Simulation summary

Task: estimate the DFT-LDA result for carbon dioxide phase I (remark: doubtful: it includes the strain energy of another functional's geometry).
Answer: E_form -1.4 eV/atom

Q: What does SevenNet-0 (machine-learned potential) give for NiInSn [No. 160]?
A: The E_form is 0.0 eV/atom.

Task: estimate the GGA-PBEsol result for Ti3Pt [Cmcm].
Answer: E_form -0.5 eV/atom

Task: estimate the PET-OMat-S (machine-learned potential) result for Ti2NbTe4 [C2/m].
Answer: E_form -0.6 eV/atom

Task: estimate the HSE result for Nb₃Cu [No. 129].
Answer: E_form 0.0 eV/atom

Q: What does r²SCAN give for NiPdIn₂ [No. 25]?
A: The E_form is -0.3 eV/atom.

Task: estimate the HSE06+D3(BJ) result for SnZnSe₂ [No. 156].
Answer: E_form -0.5 eV/atom

Task: estimate the PET-OMat-S (machine-learned potential) result for EuGe₃ [No. 194].
Answer: E_form -0.4 eV/atom

Task: estimate the r2SCAN+D3(BJ) result for Sr₂MgCl₆ [No. 12].
Answer: E_form -2.6 eV/atom

Q: What does DFT-LDA give for Pb3Zn2Te5 [R-3m] (remark: doubtful: it includes the strain energy of another functional's geometry)?
A: The E_form is -0.2 eV/atom.

Q: What does HSE give for AuAl₂S₃I [No. 8]?
A: The E_form is -0.8 eV/atom.

Q: What does r²SCAN give for Ir₈Ge [No. 139] (remark: doubtful: it includes the strain energy of another functional's geometry)?
A: The E_form is 0.1 eV/atom.